First-principles data

Experimentally, NaFeO2 (Pna21) has a density of 3.36 g/cm³ (β, orthorhombic, calculated from X-ray cell). PBE predicts that NaFeO₂ (space group Pna2₁) has a ρ_calc of 3.33 g/cm3, a ΔE vs. competing phases of -113 meV per atom and a cohesion energy of 4.59 eV/atom.